DFT results

Cr₂YGe₂ (I4/mmm, No. 139) was studied in PBEsol, where its net magnetization equals 0.0 Bohr magnetons per atom.

Within LDA, Sb2TeO6 (Ccce) is found to have an electron band mass of 0.56 mₑ.

Mn2S3 (R-3c) (-1% biaxial strain in the (0001) plane) was studied in r2SCAN, where its net magnetization equals 0.0 Bohr magnetons per atom.

C₂₀H₁₇N₃O₃ (P1, No. 1) (at a pressure of 4 GPa) was studied in TPSS (remark: doubtful), where its electron band mass equals 4.77 mₑ.

Sn₄Cu₃Au (C2/m, No. 12) (-2.4% equibiaxial strain in (100), other strain components zero) was studied in r2SCAN, where its mean NN distance equals 2.583 Å, its minimum distance from Sn to its nearest neighbors equals 2.615 Å and its longest Sn–neighbour distance in the first coordination sphere equals 2.769 Å.

AlKSiO₄ (I4̄, No. 82) (biaxially strained by -1.5% in the (001) plane) was studied in mBEEF, where its electron band mass equals 0.53 mₑ.

HfRhIn5 (P4/mmm) (at 2 GPa) was studied in PBEsol, where its reflectivity at 589 nm equals 54.56 %, its real part of the complex refractive index at 589 nm equals 3.214, its extinction coefficient k at 589 nm equals 3.245, its real part of the complex refractive index at 193 nm equals 0.920 and its extinction coefficient k at 193 nm equals 2.489.

Co₄FeZr (F4̄3m, No. 216) was studied in r2SCAN, where its net magnetization equals 1.4 Bohr magnetons per atom.

Sn₅SrTe₆ (C2/m, No. 12) was studied in PBEsol (remark: doubtful: the gap is so narrow that the bands may be inverted), where its electron band mass equals 0.10 mₑ.

Measurements on unstrained Cu2SrO2 (tetragonal, I41/amd) find a band gap of 3.3 eV (direct). Cu₂SrO₂ (I4₁/amd, No. 141) (biaxially strained by +2% in the (100) plane) was studied in LDA (remark: doubtful: the result may owe much to the strain of another method's geometry), where its calculated smallest direct gap equals 1.679 eV.

AlCuAgLu (F4̄3m, No. 216) was studied in LDA, where its mean atomic volume equals 16 Å³/atom.

Within PET-OMat-S (machine-learned potential), Ti₂BN (Cmcm, No. 63) (uniaxial [010] strain of +1.5%) is found to have a mean atomic volume of 10 Å³/atom.

Within PET-OMat-S (machine-learned potential), MgHgTe₂ (P3m1, No. 156) is found to have a lowest q = 0 optical phonon frequency ν_opt (minus sign if imaginary) of 28.09 cm^-1.

CoPt₂AuGe₂ (P6̄m2, No. 187) was studied in r2SCAN, where its N(E) within ~0.2 eV of EF equals 0.623 states/eV per atom, its C11 equals 167.5 GPa, its C12 equals 241.3 GPa, its C13 equals 148.5 GPa, its C33 equals 213.8 GPa and its C44 equals 6.49 GPa.

Within GW (G₀W₀@HSE06), TiCu₂BaS₄ (I222, No. 23) (at a pressure of 1.5 GPa) is found to have a calculated electronic band gap of 1.8 eV.

Within HSE06+BSE, TiPbGeO₅ (C2/c, No. 15) is found to have a reflectivity at 589 nm of 17.99 % and a real part of the complex refractive index at 589 nm of 2.473.